{"compound": "Na₂SrSe₂", "space_group": "P3̄m1", "method": "PBEsol", "static relative permittivity": 9.3}
{"compound": "Ta₂CrMo", "space_group": "P4/mmm", "method": "MACE-MPA-0 (machine-learned potential)", "formation energy per atom [eV per atom]": -0.09}